Calculations on the gas-phase reaction Ru(dmpd)2 + Si(NH2)4 → Ru(NHSi(NH2)3)(dmpd) + Hdmpd (second reactant: a molecular model of an amino group; surface modeled: silicon nitride; Hdmpd: 2,4-dimethyl-1,3-pentadiene, dmpd: 2,4-dimethylpentadienyl) with ωB97X-D3(BJ) (remark: the new group bends back onto the metal, which a surface may not allow) yield a Ru-N distance (new bond in the first product) of 1.96 Å, a Ru-N Mayer bond order (new bond in the first product) of 0.68 and a Hirshfeld charge on the Ru in the first product of 0.36 e.